First-principles data

According to r2SCAN+rVV10, As in place of N at the 180° domain wall on (10-10) in wurtzite AlN (the zigzag inversion boundary IDB*, charge 0, one defect per 93 Å² of wall) has a shortest bond of As (at its best place at the wall) of 2.22 Å, a Bader charge of As (at its best place at the wall) of -2.31 e, a shortest bond of As (in its preferred domain) of 2.22 Å and a Bader charge of As (in its preferred domain) of -2.31 e.